{"compound": "O interstitial at the (110) twin boundary of MnP-type NiSi", "system": "1.47 solute atoms per nm²", "method": "r2SCAN", "remark": "not checked against measurements", "energy of segregation from the same kind of site in bulk NiSi to the most stable site (negative if bound) [eV]": -0.76}